Calculated properties

We ran r2SCAN on HSE06 geometries on a defect pair of a missing B atom and a missing N atom in hexagonal boron nitride (at the measured lattice, charge -1, spin 1/2, about C2v symmetry, nucleus: B with 3 N at 1.39 to 1.47 Å, 1.39 Å from the atom with the most spin, mean of 2 alike) (remark: in a test radical the isotropic part was over 25% off the all-electron value) and found that its isotropic ¹¹B hyperfine coupling constant is -11.6 MHz and its dipolar hyperfine coupling T of ¹¹B (A∥ = a_iso + 2T) is 3.28 MHz.